First-principles data

compound & symmetry & method & result \\
\hline
CsZr12Sb8N8 & #166 & DFT (r2SCAN) & magnetic moment per atom 0.00 μ_B/atom \\
NaAg2Mg2Ga3S8 & #3 & derived from HSE06, and from the study of doping limits (r2SCAN, against HSE06's band edges) & Fermi energy range ΔE_F between the two doping limits 0.48 eV \\